HSE06 predicts that Mg3HgZnS5 [R3m, No. 160] (+1.5% biaxial strain in (11-20), no Poisson relaxation) has a calculated direct gap E_g,dir of 2.143 eV, an E_strain of 4.130 meV per atom and a half-trace of the in-plane stress tensor (compression negative) of 2.024 GPa.
SevenNet-0 (machine-learned potential) predicts that NaMoW2Se3 [P21/m, No. 11] has a lowest zone-centre optic mode frequency (negative when imaginary) of 36.14 cm^-1.
PET-OMat-S (machine-learned potential) predicts that Pt3Fe2Co [Pmm2, No. 25] has a volume of 13.8 Å³/atom.
PBEsol+DMFT gives MnCu4Hg5 [P4/mmm, No. 123] (ε_biax = +1.2% in the (001) plane) a calculated energy band gap of 0.00 eV.
AM05 gives ZrTa3Si2 [Fmm2, No. 42] (remark: doubtful: it includes the strain energy of another functional's geometry) a formation enthalpy of -0.67 eV/atom.
rigid-ion Morse (force field) predicts that Mg4SiGeO8 [F-43m, No. 216] (ε_biax = +0.75% in the (001) plane) has a volume of 10.1 Å³/atom.
HSE06 predicts that Ca2WSeO8 [P2/c] has a volume of 12.9 Å³/atom.
HSE06 gives Nb4PbC2 [R-3m, No. 166] a calculated energy band gap of 0.00 eV.
PBEsol+DMFT gives CaMnAlIn2 [P4/mmm, No. 123] (remark: not the ground state) a largest long-lived d-shell local moment in the paramagnetic state of 1.045 μ_B, a largest unscreened (instantaneous) d-shell local moment of 2.208 μ_B and a quasiparticle mass renormalisation of 1.740.
BLYP+U gives RbVCl6 [C2/m, No. 12] (remark: doubtful) an electron effective mass m* of 2.34 m₀.
r2SCAN predicts that WNi7 [P-6m2] (+3% uniaxial strain along [1-100], other dimensions held) has an avg. NN distance r_NN of 2.487 Å, a smallest first-neighbour distance of nickel of 2.466 Å and a distance from nickel to the furthest atom in its first coordination sphere of 2.607 Å.
PBEsol predicts that In2Ga3Al3As8 [P3m1] (-2.4% biaxial strain in the (10-10) plane, other dimensions held) (remark: doubtful: two programs disagree under PBEsol) has an E_strain of 15.22 meV per atom.
PBEsol predicts that KYSiSe2S2 [P21] has a volume of 25.7 Å³/atom.
HSE06 gives AgNi2SbTe4 [I-42m] (remark: doubtful: it relaxed to a cell whose proportions differ from the given one's by over 8%) a volume of 27.7 Å³/atom.
HSE06+D3 predicts that CTe2 [Pbcn, No. 60] has a calculated energy band gap of 1.59 eV.
PBEsol+SOC gives UMn2Sn2 [I4/mmm] (remark: not the ground state) a magnetic moment of 1.34 Bohr magnetons per atom.